First-principles data

Q: What does DFT-r2SCAN give for Sr4PbTeSe4 (I4/m) (remark: doubtful)?
A: The hole effective mass mh* harmonically averaged over directions is 0.230 mₑ.

Q: What does DFT-PBEsol give for Cs2Na2TiTe4 (C222)?
A: The hole effective mass mh* harmonically averaged over directions is 0.816 mₑ.

Task: estimate the r2SCAN+rVV10 result for Cd3ZnS3Te (R3m).
Answer: hole effective mass mh* harmonically averaged over directions 0.322 mₑ

Task: estimate the DFT-PBEsol result for InGaAl3As5 (R3m).
Answer: hole effective mass mh* harmonically averaged over directions 0.163 mₑ, Voigt–Reuss–Hill shear modulus 36.90 GPa, VRH Young's modulus 93.65 GPa, elastic stiffness coefficient c11 122.9 GPa and elastic stiffness coefficient c12 42.51 GPa

Task: estimate the DFT-r2SCAN result for Cu2CdSiTe2S2 (Fmm2).
Answer: hole effective mass mh* harmonically averaged over directions 0.503 mₑ, maximum zone-centre vibrational frequency of the computational cell 436.6 cm-1 and alloy formation enthalpy from the I-42m parent compounds Cu2CdSiS4 and Cu2CdSiTe4 56.06 meV per atom

Q: What does r2SCAN+rVV10 give for Ca2IrH5 (I4mm)?
A: The hole effective mass mh* harmonically averaged over directions is 0.999 mₑ.

Q: What does DFT-PBEsol give for ordered Cs1.5K0.5S (P-4m2)?
A: The hole effective mass mh* harmonically averaged over directions is 1.917 mₑ, the Voigt–Reuss–Hill shear modulus is 5.86 GPa, the VRH Young's modulus is 15.71 GPa, the elastic stiffness coefficient c11 is 24.15 GPa, the elastic stiffness coefficient c12 is 15.08 GPa and the elastic stiffness coefficient c13 is 10.03 GPa.

Q: What does r2SCAN-L give for BaMgBiH (P3m1)?
A: The hole effective mass mh* harmonically averaged over directions is 0.367 mₑ.

Q: What does r2SCAN+D3(BJ)-ATM give for In4Al3P6Bi (Cm) (remark: doubtful)?
A: The hole effective mass mh* harmonically averaged over directions is 0.230 mₑ.

Task: estimate the LAK result for KLi2SeCl (I4mm).
Answer: hole effective mass mh* harmonically averaged over directions 1.639 mₑ

Task: estimate the mTASK result for Rb2AuBr (R3m) (remark: doubtful).
Answer: hole effective mass mh* harmonically averaged over directions 5.695 mₑ

Task: estimate the DFT-r2SCAN result for ZnCd3SSeTe2 (Cm).
Answer: hole effective mass mh* harmonically averaged over directions 0.247 mₑ, maximum zone-centre vibrational frequency of the computational cell 268.1 cm-1 and alloy formation enthalpy from the I-42m parent compounds Cd4SSeTe2 and Zn4SSeTe2 3.759 meV per atom